At the HSE level, CrSnO4 (space group P2_13) shows a theoretical band-gap energy of 3.03 eV.
According to r²SCAN, Mo6GaGe (space group Pm-3) has a mean atomic volume of 15.1 Å3/atom.